Crystal  Symmetry  Functional  Average volume per atom [Å³ per atom]
ordered Ni$_2$Ge$_{0.5}$Si$_{0.5}$  No. 31  SevenNet-0 (machine-learned potential)  11.4